Computed values

Calculations on In substituting for Al in AgZn2AlTe4 (I-42m) (1 in 4) with DD-r²SCANH yield a calculated widest gap near the Fermi level of 2.001 eV and a calculated gap between filled and empty levels of 2.001 eV.
Calculations on Pt incorporated on the Rh sublattice (Pt_Rh) (next to 1 As, 2 Rh and 5 Sn) in Rh4Sn3As (No. 6) (substituted fraction x = 1/16) with r2SCAN yield a lattice constant a of 5.811 Å, a lattice constant b of 3.742 Å, a lattice constant c of 6.585 Å, a mean distance from the doped site to its 8 nearest neighbours of 2.768 Å and a change in volume per atom of 0.389 %.